Computed values

rVV10 run on CdTa11Se24 (P31m) finished: cell parameter a = 6.122 Å, cell length c = 25.76 Å
DFT-HSE06 run on ordered VNi4Al0.5Ga0.5 (P-1) finished: DOS within ~0.4 eV of EF = 0.497 states/eV per atom, excess enthalpy over a mechanical mixture of C2/m VNi4Al and C2/m VNi4Ga = -1.921 meV atom⁻¹